CF2 adsorbed on bare Ni(111) (coverage 1.20 per nm², intact) was studied in r2SCAN+rVV10, where its Q_Bader(adsorbate), net equals -0.42 e, its work function shift upon adsorption equals 0.19 eV and its absolute Hirshfeld spin moment of the adsorbate equals 0.13 μB. CH3CCHCCH2 adsorbed on the O-precovered Al-terminated θ-CuAl2(001) surface (10.9 O atoms/nm²) (1.46 nm² surface supercell) was studied in rev-vdW-DF2 (remark: the surface itself rearranges; the layer rearranges into a higher form than its reference, and a lower one may exist; the layer has a lower arrangement that the search missed; may include a further rebuilding of the surface), where its adsorbate net charge from Bader charge analysis equals -2.94 e, its adsorbate-induced work function change equals -0.42 eV and its highest adsorbate normal-mode frequency (harmonic approximation) equals 2997 1/cm. EtSH adsorbed on Si(100)-(2×1), with one NH2 and one H on each dimer, and every NH2 on the same side of the row (intact molecule, surface coverage 0.85 nm^-2) was studied in r2SCAN+rVV10, where its Q_Bader(adsorbate), net equals 0.00 e and its ΔE_vac on adsorption equals -0.21 eV. Within r2SCAN+rVV10, SiMe3(OEt) adsorbed on amorphous HfO2 with 6.7 OH per nm² (intact molecule, surface coverage 0.84 nm^-2) (remark: one small patch, and a learned potential made the glass) is found to have a Q_Bader(adsorbate), net of 0.00 e and a ΔE_vac on adsorption of -0.38 eV. Ta(NH3)Cp(CO)2 adsorbed on N-terminated ε-TaN(10-11) was studied in rev-vdW-DF2 (remark: a bond is so stretched that an adsorbate may be little more than its pieces; a pose with a barely broken bond is lower; some starts fell apart, so it may be short-lived), where its adsorbate net charge from Bader charge analysis equals -1.11 e, its work function change upon adsorption at one adsorbate per 1.96 nm² equals -0.68 eV and its highest adsorbate normal-mode frequency (harmonic approximation) equals 3417 1/cm. adsorbed HCO on Mo(110) with preadsorbed Cl at 5.3 atoms/nm² (1.12 nm² surface supercell) was studied in rev-vdW-DF2 (remark: the layer rearranges into a higher form than its reference, and a lower one may exist), where its adsorbate net charge from Bader charge analysis equals -1.13 e, its adsorbate-induced work function change equals -0.03 eV and its highest adsorbate normal-mode frequency (harmonic approximation) equals 2955 1/cm. atomic Ru adsorbed on Ru(0001) precovered with 1.9 C6H6 per nm² (1.59 nm² surface supercell) was studied in rev-vdW-DF2, where its adsorbate net charge from Bader charge analysis equals -0.18 e, its adsorbate-induced work function change equals -0.14 eV and its highest adsorbate normal-mode frequency (harmonic approximation) equals 213 1/cm. AlMe3 adsorbed on β-Si3N4(0001) with 6.0 F and 6.0 NH per nm² (intact molecule, surface coverage 0.67 nm^-2) was studied in r2SCAN+rVV10 (remark: at best metastable, as a reacted form is lower in r2SCAN+rVV10), where its Q_Bader(adsorbate), net equals 0.05 e and its ΔE_vac on adsorption equals 0.34 eV. the CH2CH2CHC adsorbate on Rh(211) was studied in rev-vdW-DF2, where its adsorbate net charge from Bader charge analysis equals -0.40 e, its work function change upon adsorption at one adsorbate per 1.07 nm² equals -0.46 eV and its highest adsorbate normal-mode frequency (harmonic approximation) equals 2988 1/cm. Within r2SCAN+rVV10, benzotriazole adsorbed on diamond(100)-(2×1), with one H on each dimer atom (coverage 0.99 per nm², intact) is found to have a Q_Bader(adsorbate), net of 0.00 e and a ΔE_vac on adsorption of -0.06 eV. Within rev-vdW-DF2, SiClN(C(CH3)(NCH(CH3)2))(CH(CH3)2) adsorbed on Ni-terminated δ-Ni2Si(100) (axes b < a < c) is found to have an adsorbate net charge from Bader charge analysis of 0.28 e, a work function change upon adsorption at one adsorbate per 1.57 nm² of -0.94 eV and a highest adsorbate normal-mode frequency (harmonic approximation) of 3094 1/cm. Within rev-vdW-DF2, adsorbed SiHCH2CHCH2 on the Si-terminated (011) surface of MnP-type RhSi (axis convention b < a < c) is found to have an adsorbate net charge from Bader charge analysis of -0.65 e, a work function change upon adsorption at one adsorbate per 1.58 nm² of -0.26 eV and a highest adsorbate normal-mode frequency (harmonic approximation) of 2972 1/cm.